Simulation summary

With r2SCAN, we obtain for Sc6C2NS2 (C2/m) a Sc 3d PDOS at EF (states/eV/Sc atom) of 0.42, a C 2p PDOS at EF (states/eV/C atom) of 0.044, a N 2p PDOS at EF (states/eV/N atom) of 0.020 and a S 3p PDOS at EF (states/eV/S atom) of 0.033. With r2SCAN, we obtain for ScZr2 (C2/m) a Sc 3d PDOS at EF (states/eV/Sc atom) of 0.82 and a Zr 4d PDOS at EF (states/eV/Zr atom) of 0.75. With r2SCAN, we obtain for NbVCAs (P63mc) a Nb 4d PDOS at EF (states/eV/Nb atom) of 0.55, a V 3d PDOS at EF (states/eV/V atom) of 0.99, a C 2p PDOS at EF (states/eV/C atom) of 0.071, an As 4s PDOS at EF (states/eV/As atom) of 0.015 and an As 4p PDOS at EF (states/eV/As atom) of 0.15. With r2SCAN, we obtain for LiCa2Si3 (Pnnm) a Ca 3d PDOS at EF (states/eV/Ca atom) of 0.19 and a Si 3p PDOS at EF (states/eV/Si atom) of 0.19. With r2SCAN, we obtain for CaSc5In3 (P63/mcm) a Ca 3d PDOS at EF (states/eV/Ca atom) of 0.19, a Sc 3d PDOS at EF (states/eV/Sc atom) of 1.02, an In 5s PDOS at EF (states/eV/In atom) of 0.003 and an In 5p PDOS at EF (states/eV/In atom) of 0.11. With r2SCAN, we obtain for the Pd-Cu-Au compound PdCu2Au9 (P4/mmm) a Pd 4d PDOS at EF (states/eV/Pd atom) of 0.25, a Cu 3d PDOS at EF (states/eV/Cu atom) of 0.072 and an Au 5d PDOS at EF (states/eV/Au atom) of 0.084. With r2SCAN, we obtain for the Mn-Co-Ga compound Mn3Co4Ga (I4/mmm) a Mn 3d PDOS at EF (states/eV/Mn atom) of 0.63, a Co 3d PDOS at EF (states/eV/Co atom) of 0.63, a Ga 4s PDOS at EF (states/eV/Ga atom) of 0.029 and a Ga 4p PDOS at EF (states/eV/Ga atom) of 0.15. Calculations on the Sr-Ag-Ga-Sn compound Sr2AgGa3Sn4 (P-4m2) with r2SCAN yield a Sr 4d PDOS at EF (states/eV/Sr atom) of 0.19, an Ag 4d PDOS at EF (states/eV/Ag atom) of 0.047, a Ga 4s PDOS at EF (states/eV/Ga atom) of 0.071, a Ga 4p PDOS at EF (states/eV/Ga atom) of 0.15, a Sn 5s PDOS at EF (states/eV/Sn atom) of 0.057 and a Sn 5p PDOS at EF (states/eV/Sn atom) of 0.32. Calculations on La6Cu8P8O3 (C222) with r2SCAN yield a La 5d PDOS at EF (states/eV/La atom) of 0.12, a La 4f PDOS at EF (states/eV/La atom) of 0.041, a Cu 3d PDOS at EF (states/eV/Cu atom) of 0.066, a P 3p PDOS at EF (states/eV/P atom) of 0.17 and an O 2p PDOS at EF (states/eV/O atom) of 0.009. Calculations on MgTlP (magnesium thallium phosphide) (R-3m) with r²SCAN+rVV10 yield a Tl 6s PDOS at EF (states/eV/Tl atom) of 0.017, a Tl 6p PDOS at EF (states/eV/Tl atom) of 0.077 and a P 3p PDOS at EF (states/eV/P atom) of 0.044. Calculations on the V-Cr-Co compound VCrCo2 (P4/mmm) with r2SCAN yield a V 3d PDOS at EF (states/eV/V atom) of 1.15, a Cr 3d PDOS at EF (states/eV/Cr atom) of 0.65 and a Co 3d PDOS at EF (states/eV/Co atom) of 0.24. Calculations on the Nb-Co-Ru compound NbCoRu (P63/mmc) with r2SCAN yield a Nb 4d PDOS at EF (states/eV/Nb atom) of 0.44, a Co 3d PDOS at EF (states/eV/Co atom) of 0.51 and a Ru 4d PDOS at EF (states/eV/Ru atom) of 0.45. Calculations on Sc2RuGa2 (C2/m) with r2SCAN yield a Sc 3d PDOS at EF (states/eV/Sc atom) of 0.49, a Ru 4d PDOS at EF (states/eV/Ru atom) of 0.29, a Ga 4s PDOS at EF (states/eV/Ga atom) of 0.020 and a Ga 4p PDOS at EF (states/eV/Ga atom) of 0.26. Calculations on the Ca-Ni-Ga compound Ca2Ni3Ga2 (C2/m) with r2SCAN yield a Ca 3d PDOS at EF (states/eV/Ca atom) of 0.28, a Ni 3d PDOS at EF (states/eV/Ni atom) of 0.54, a Ga 4s PDOS at EF (states/eV/Ga atom) of 0.061 and a Ga 4p PDOS at EF (states/eV/Ga atom) of 0.48. Calculations on TbNi10Si2 (terbium nickel silicide) (P4/nmm) with r2SCAN yield a Tb 5d PDOS at EF (states/eV/Tb atom) of 0.20, a Ni 3d PDOS at EF (states/eV/Ni atom) of 0.87 and a Si 3p PDOS at EF (states/eV/Si atom) of 0.22. Calculations on Ti10Sb6P (P-31m) with r2SCAN yield a Ti 3d PDOS at EF (states/eV/Ti atom) of 0.90, a Sb 5s PDOS at EF (states/eV/Sb atom) of 0.003, a Sb 5p PDOS at EF (states/eV/Sb atom) of 0.064 and a P 3p PDOS at EF (states/eV/P atom) of 0.021.